Simulation summary

Calculations on CsBaYAl2V8Si14O46 [P1] with r2SCAN+U+rVV10 (remark: the magnetic order is undecided) yield a maximum on-site magnetic moment of 1.54 Bohr magnetons, a spontaneous magnetization of 0.04 T and an energy of the lowest non-ferromagnetic order relative to the ferromagnetic state of -6 meV per magnetic atom.
Calculations on ZrW2O7 (zirconium tungsten oxide) [P63mc] with r2SCAN+rVV10 yield an average volume per atom of 14.1 Å^3/atom.
With r2SCAN, we obtain for the (01-12) surface of CaZr2CN2 [P-3m1] a specific surface energy of 1.24 J/m2.
Calculations on MgTi2Au [P21/m] with r2SCAN yield a density of 7.51 g/cm3, an energy above the lowest-energy combination of other phases of 136 meV atom⁻¹, a cohesion energy of 3.89 eV per atom and a Fermi-level density of states of 0.43 per eV per atom.
Calculations on B2O2S [Cm] with r2SCAN+rVV10 yield a density of 1.90 g/cm3, an energy above the lowest-energy combination of other phases of 63 meV atom⁻¹ and a cohesion energy of 6.09 eV per atom.
Calculations on ThB4C2 [I4/mmm] (no spin) with r2SCAN yield an enthalpy of formation of -0.20 eV per atom.
With r2SCAN, we obtain for the (02-21) surface of La-Pd compound La2Pd17 [R-3m] a specific surface energy of 1.55 J/m2.
Calculations on La2TiAu4O2 (lanthanum titanium gold oxide) [P21/m] with r2SCAN+rVV10 yield an average volume per atom of 18.8 Å^3/atom.
Calculations on Tb4CoCd [F-43m] with r2SCAN yield an average volume per atom of 25.0 Å^3/atom.
Calculations on CoRuO2(BO3) [C2221] with r2SCAN+U yield an enthalpy of formation of -1.59 eV per atom.
With r2SCAN, we obtain for Fe12ThO20 (iron thorium oxide) [F23] a maximum on-site magnetic moment of 3.43 Bohr magnetons, a spontaneous magnetization of 0.00 T and an energy of the lowest non-ferromagnetic order relative to the ferromagnetic state of -447 meV per magnetic atom.
Calculations on Mo6Fe5BeB6 (molybdenum iron beryllium boride) [P21/m] with r2SCAN yield an average volume per atom of 10.3 Å^3/atom.
With r2SCAN, we obtain for Gd5Si3B [P63/mcm] an average volume per atom of 23.1 Å^3/atom.
With r2SCAN+U, we obtain for Cu3Fe2O6 (copper iron oxide) [Im-3m] a density of 4.85 g/cm3 and an energy above the lowest-energy combination of other phases of 115 meV atom⁻¹.
With r2SCAN, we obtain for Sr2Mo2N5 (strontium molybdenum nitride) [Pmm2] a density of 5.24 g/cm3, a cohesion energy of 5.20 eV per atom and a Fermi-level density of states of 0.279 per eV per atom.
Calculations on BiSc3Te6 (bismuth scandium telluride) [C2/m] with r2SCAN+rVV10 yield a net magnetic moment μ of 0.00 μB/atom.